Simulation summary

At the PBEsol level, cubic MoNiAl2 (Fm-3m) (+3% biaxial strain parallel to (001), zero out-of-plane strain) shows a ⟨dNN⟩ of 2.639 Å, a smallest first-neighbour distance of molybdenum of 2.639 Å and a longest Mo bond length in the first coordination shell of 2.639 Å.
According to r2SCAN, Hf2Ru3Ni (R-3m) has a theoretical density of 12.87 g/cc, a ⟨dNN⟩ of 2.653 Å, an a of 5.140 Å, a lattice constant c of 12.16 Å and an average distance from the Hf site to its 16 nearest neighbors of 3.013 Å.